Crystal, System, Theory, Remark, Area-normalised count of contacts from film oxygen to electrode tungsten [per nm²], Closest O(film)···W(electrode) contact [angstrom], Mean interfacial bond length between film O and electrode W [angstrom], Area-normalised count of contacts from film zirconium to electrode tungsten [per nm²], Closest Zr(film)···W(electrode) contact [angstrom], Mean interfacial bond length between film Zr and electrode W [angstrom]
short-circuited W(110)/ZrO2(001)/W(110) capacitor with a polar Pca2_1 film, "8 cation planes thick, bcc W strained to fit the film, abrupt single-domain model, polarization counted from cubic fluorite, with 1/2 O removed and 1/2 F added for each outermost cation at its top interface, polarized away from the top interface, at the interface that the polarization points toward", r²SCAN+rVV10, not checked against measurements, 8.8, 2.01, 2.08, 28.8, 2.83, 3.25